Computed values

Ba2CaWO6 (space group C2/m)
functional: r2SCAN
d_min(Ba–first shell): 2.768 angstrom
longest Ba–X distance (X = first-shell neighbor): 3.206 angstrom

rhombohedral barium bismuthate, ε_biax = +2.25% in the (11-20) plane
functional: r2SCAN
remark: doubtful: two programs disagree under PBEsol
d_min(Ba–first shell): 2.752 angstrom
longest Ba–X distance (X = first-shell neighbor): 2.838 angstrom

Ruddlesden-Popper Ba2ZrO4 (space group I4/mmm), -1% uniaxial strain along [100]
functional: r2SCAN
remark: doubtful: two programs disagree under PBEsol
d_min(Ba–first shell): 2.635 angstrom

BaSn2Te4Tl2 (space group C2/m, No. 12)
functional: r2SCAN
d_min(Ba–first shell): 3.438 angstrom
longest Ba–X distance (X = first-shell neighbor): 3.498 angstrom